Simulation summary

formula	system	functional	remark	result
hydrolytic Si–O scission aided by NH$_3$(aq) in the Si(CH$_3$)$_2$(OH)-OSi(OH)$_3$ cluster representing a low-k SiCOH dielectric	explicit solvation by 3 further H2O, 1 mol dm⁻³ etchant, by an associative mechanism	LC-ωPBE-D3(BJ)/SMD//B3LYP-D4	this method missed its lab check; the change with temperature is unreliable	log10 of the Eyring rate per bond in s⁻¹ (80 °C, 1 mol/L of etchant) -2.5
O vacancy in the near-interface region of SiO$_2$ on strained Si$_{0.75}$Ge$_{0.25}$(001) (matched to Si)	0.9 Å into the Si0.75Ge0.25 from interface 1, total charge 0, reaction: Si-Si + H2O → Si-OH + H-Si	r2SCAN meta-GGA	one path at one site in one model; the bonds that change differ from those named; not checked against measurements	energy of the transition state relative to the neutral site alone and H2O in the gas 0.25 eV; energy of the final state relative to the neutral site alone and H2O in the gas -1.26 eV
a-GeSe$_2$	one N2 molecule, energetically preferred site in one glass model, centered 3.28 Å from the nearest atom of the unperturbed network, closest approach N–Se at 3.33 Å	r2SCAN on r2SCAN+rVV10 geometries	not checked against measurements; a learned potential made the glass	solution energy (from the free gas, negative if bound) 0.09 eV
dehydrated a-SiO$_2$ surface carrying free OH groups (1.4 per nm²) alongside strained, exposed Si atoms	C atom (bonded to 3 H and N; one of 8 alike) of intact adsorbed Sn(NMe2)4, at a coverage of 0.69/nm²	r2SCAN ΔSCF on r2SCAN+rVV10 geometries	not checked against measurements; one small patch, and a learned potential made the glass; the surface is metastable, as it has a lower form	core-level C 1s binding-energy shift (relative to C bonded to 3 H and N in gaseous Sn(NMe2)4) 0.72 eV; initial-state part of the C 1s shift (relative to C bonded to 3 H and N in gaseous Sn(NMe2)4) 1.40 eV; final-state (screening) part of the C 1s shift (relative to C bonded to 3 H and N in gaseous Sn(NMe2)4) -0.68 eV